DFT results

Within DFT-LDA, ZrTaC2 [P-6m2] (pressure: 6 GPa) is found to have a cell volume per atom of 13.3 Å^3/atom.